[PBE0-D3(BJ)//ωB97X-D3(BJ)] gas-phase ligand exchange ScCl3 + Si(CH3)3(N(CH3)2) → Sc(N(CH3)2)Cl2 + SiCl(CH3)3 (remark: not checked against measurements; the saddle lies below the separated products): ΔH‡(298 K) relative to separated reactants on the singlet surface = 1.7 kJ/mol
[r2SCAN-D4//ωB97X-D3(BJ)] gas-phase formation of Sn(CH3)2(NH2)2 and CH4 from Sn(CH3)3(NH2) and NH3 by protonolysis (remark: the same calculation in ωB97M-V missed its lab check on activation energies): ΔH‡(298 K) relative to separated reactants on the singlet surface = 141.6 kJ/mol
[PBE0-D3(BJ)//ωB97X-D3(BJ)] metathesis reaction ReF6 + SiH(CH3)3 → ReHF5 + SiF(CH3)3 in the gas phase (remark: not checked against measurements; part of the path wasn't followed, so the barrier may be higher; strong spin-orbit coupling is left out): ΔH‡ (298 K, doublet path, vs. separated reactants) = 33.1 kJ/mol
[PW6B95-D3(BJ)//ωB97X-D3(BJ)] gas-phase formation of SiBr2Cl2 and HBr from SiBr3Cl and HCl by protonolysis (remark: the same calculation in ωB97M-V missed its lab check on activation energies): ΔH‡(298 K) relative to separated reactants on the singlet surface = 154.2 kJ/mol
[ωB97M-V//ωB97X-D3(BJ)] the gas-phase ligand exchange Hf(N(CH3)2)4 + Si2H6 → HfH(N(CH3)2)3 + CH3N(CH3)SiH2SiH3 (remark: not checked against measurements; the saddle lies below the separated products): ΔH‡(298 K) relative to separated reactants on the singlet surface = 13.4 kJ/mol
[CCSD(T)//ωB97X-D3(BJ)] gas-phase formation of SiClI3 and HCl from SiCl2I2 and HI by protonolysis (remark: the same calculation in ωB97M-V missed its lab check on activation energies; its basis overbinds saddles with such heavy atoms, so the barrier is probably too low): ΔH‡(298 K) relative to separated reactants on the singlet surface = 174.6 kJ/mol
[r2SCAN-D4//ωB97X-D3(BJ)] the gas-phase abstraction Ni(acac)2 + NH2 → Ni(CH3C(O)CHC(CH2)O)(acac) + NH3, acac: acetylacetonate (remark: the same calculation in ωB97M-V missed its lab check on activation energies; a ground state's spin is unsure): enthalpy of activation at 298 K relative to the separated reactants on the quartet path = 0.5 kJ/mol
[PBE0-D3(BJ)//ωB97X-D3(BJ)] SiH(N(CH3)2)3(g) + SiH2Cl2(g) → SiCl(N(CH3)2)3(g) + SiH3Cl(g) (remark: not checked against measurements; part of the path wasn't followed, so the barrier may be higher): ΔH‡(298 K) relative to separated reactants on the singlet surface = 111.0 kJ/mol
[r2SCAN-D4//ωB97X-D3(BJ)] the gas-phase ligand exchange HfI4 + SiCl4 → HfClI3 + SiCl3I (remark: not checked against measurements): ΔH‡(298 K) relative to separated reactants on the singlet surface = 107.1 kJ/mol
[PBE0-D3(BJ)//ωB97X-D3(BJ)] gas-phase reaction of Rh(hfac)(CO)2 with H2O to give RhH(hfac)(OH)(CO)2, hfac: hexafluoroacetylacetonate (remark: the same calculation in ωB97M-V missed its lab check on activation energies): ΔH‡(298 K) relative to separated reactants on the singlet surface = 178.9 kJ/mol
[r2SCAN-D4//ωB97X-D3(BJ)] RhCl(PF3)2 + N2O → RhOCl(PF3)2 + N2 (O transfer, gas phase) (remark: the same calculation in ωB97M-V missed its lab check on activation energies; spin-contaminated; a lower saddle may exist; a far lower saddle may exist): ΔH‡(298 K) relative to separated reactants on the singlet surface = 124.1 kJ/mol
[PW6B95-D3(BJ)//ωB97X-D3(BJ)] gas-phase formation of Hf(OH)3Cl and HCl from Hf(OH)2Cl2 and H2O by protonolysis (remark: the same calculation in ωB97M-V missed its lab check on activation energies; the saddle lies below the separated products): ΔH‡(298 K) relative to separated reactants on the singlet surface = 22.3 kJ/mol